r2SCAN+rVV10 run on tetragonal Co2GaSbTa2 in I-42d finished: shear modulus μ = 106 GPa, elastic modulus (E) = 268 GPa
r2SCAN+rVV10 run on monoclinic Ir2RhS4 in C2/m finished: shear modulus μ = 89 GPa, elastic modulus (E) = 230 GPa